bare (110) face of molybdenum, reaction InCp → C5H4In* + H* (by C-H scission; InCp = (cyclopentadienyl)indium), at a gas pressure of 10 Pa, in a 1.12 nm² simulation cell
functional: transition-state theory on rev-vdW-DF2//r2SCAN+rVV10
remark: this method missed its lab check on sticking probabilities; a higher saddle may lie on the way; the adsorbed molecule has a nearly broken bond; with estimated vibrations
Arrhenius activation energy of the reaction from the adsorbed state (250 °C): 0.25 eV
log10 of the rate constant of the reaction from the adsorbed state in s⁻¹ (250 °C): 10.7